{"compound": "YReOs2Si2", "space_group": "Cmmm", "system": "at 4.5 GPa", "method": "DFT (PBE)", "maximum first-shell Os–neighbour separation r_max [Å]": 2.764, "relative volume change [%]": -1.991}